Simulation summary

Compound  Case  Theory  Remark  ⟨d(Si–Co)⟩ for bonds to the surface [Å]  ⟨d(C–Co)⟩ for bonds to the surface [Å]  ⟨d(O–Co)⟩ for bonds to the surface [Å]  Mean net Bader charge of the largest adsorbed fragment per molecule [e]  Change in surface dipole moment per simulation cell from the uninhibited surface (positive when its positive end faces outward) [e Å]
bare cobalt(0001)  full inhibitor layer of trimethoxy(propyl)silane (bound by Si(nPr)(OMe)3 → SiC6H15O3* + ½ H2), 1.47 nm² periodic slab, molecular surface concentration 1.4 nm⁻²  r2SCAN+rVV10  a molecule has in effect broken  2.49  2.08  2.17  -0.60  1.53